Q: What does r2SCAN give for a (100) film of SrAuBi2 (about 7 Å thick (on the ordered crystal's own axes), with Ba for the outermost Sr)?
A: The work function is 3.11 eV.

Task: estimate the HSE06 result for a (10-10)-oriented Pt5Al surface (#189) (12.4 Å film).
Answer: calculated band gap 0.00 eV